DFT results

We ran r2SCAN+D4 on Se at the Te position in CuZn2GaTe4 [I-42m] (1 in 20) and found that its substitution energy E_sub is -0.4 eV. We ran MS-PBEl on a (11-20) film of ZrTa2WC4 (about 8 Å thick, with Hf for the outermost Ta) and found that its vacuum work function is 3.2 eV. When the (1 1 0) surface of La3Zn2Al [P4/mmm] (7.8 Å film) is calculated with DFT (PBEsol), the vacuum work function is 3.2 eV. When the (1 0 1) surface of YHf4Ru5 [P4/mmm] (12.7 Å film) is calculated with HSE06 hybrid DFT, the vacuum work function is 3.4 eV. We ran OFR2 on neutral O at an interstitial site in Ta3WC3 [R3m] (28-atom cell) and found that its electronic DOS in a window of about ±0.4 eV centered on the Fermi energy is 0.367 states/eV per atom. When Fe2MnGeN [I4/mcm] is calculated with HSE06 hybrid DFT (remark: not the ground state), the magnetic moment per atom is 1.6 μB per atom. When Mn3FeB4 [Pm] is calculated with MACE-MPA-0 (machine-learned potential), the V/N is 8 A^3/atom. We ran HSE06 hybrid DFT on the (0 0 1) surface of Ti7Mn2 [C2/m] (17.9 Å film) and found that its vacuum work function is 3.7 eV. We ran r2SCAN meta-GGA on the (1 0 0) surface of AgCu9 [Cmmm] (3.6 Å film) and found that its surface energy γ is 1.6 J/m^2. When a (010) film of BaSr2FeO5 (about 12 Å thick (on the ordered crystal's own axes), with S for the outermost O) is calculated with HSE06 hybrid DFT, the magnetic moment per atom is 0.6 μB per atom. When Ru at the Ir position in LaIrO4 [P21/c] (1 in 4) is calculated with HSE06 hybrid DFT (remark: doubtful: it includes the strain energy of another functional's geometry), the substitution energy E_sub is -3.2 eV. When In2HfSe3 [P21/m] is calculated with N12, the computed bandgap energy is 0.2 eV. When NiPtSe4 [P1] is calculated with rVV10, the electronic DOS in a window of about ±0.4 eV centered on the Fermi energy is 0.437 states/eV per atom. We ran DFT-LDA on As at the Sb position in Sc4C2SbP [P-6m2] (1 in 4) and found that its electronic DOS in a window of about ±0.4 eV centered on the Fermi energy is 0.262 states/eV per atom. When Al substituting for Ge in GeSiO4 [I-4] (1 in 5) is calculated with DD-RSH-CAM (remark: doubtful: the k-mesh, or the interpolation on it, may be too coarse), the computed largest energy gap near the Fermi level is 6.722 eV and the computed highest occupied to lowest unoccupied eigenvalue gap is 0.000 eV. We ran vdW-DF2 on the (100) surface of Nb2PdSi2 [P4/mbm] (15.9 Å film) and found that its electronic DOS in a window of about ±0.2 eV centered on the Fermi energy is 0.766 states/eV per atom. We ran DFT (PBEsol) on a neutral Sb-on-In antisite in Ca3InNSb2 [Immm] (35-atom cell, from the pure elements) and found that its formation energy is 0.4 eV. When Au at the Rh position (next to 5 Rh and 7 Ru) in Ru5Rh7 [P2/m] (1 in 14) is calculated with WC, the electronic DOS in a window of about ±0.4 eV centered on the Fermi energy is 1.104 states/eV per atom. We ran r2SCAN meta-GGA on the (0 1 0) surface of MgZnSe2 [Pmc21] (21.3 Å film) and found that its surface energy γ is 0.5 J/m^2. When VMo2B2 [P4/mbm] is calculated with r2SCAN meta-GGA, the formation energy from the elements is -0.6 eV atom⁻¹. We ran vdW-DF2 on Ti6W3Co2Ni [Cmmm] (remark: doubtful: the cells may be in different spin or electronic states, so their differences needn't come from the stated change) and found that its bulk modulus is 159 GPa. We ran PET-OMat-S (machine-learned potential) on a neutral Sn vacancy in VSnS3Te [P3m1] (24-atom cell, from the pure elements) (remark: doubtful: it includes the strain energy of another functional's geometry) and found that its formation energy is 5.0 eV. We ran PET-MAD-S 1.6 (machine-learned potential) on a neutral Ge vacancy (site 6 of 6) in Ge6SSe4Te [P1] (24-atom cell, from the pure elements) (remark: doubtful: this method may have relaxed the cell to another structure than the given one) and found that its formation energy is -0.2 eV. When a neutral Ga vacancy (5-fold site) in SrZnGa2Sn [Imm2] (25-atom cell) is calculated with r2SCAN meta-GGA, the electronic DOS in a window of about ±0.4 eV centered on the Fermi energy is 0.285 states/eV per atom.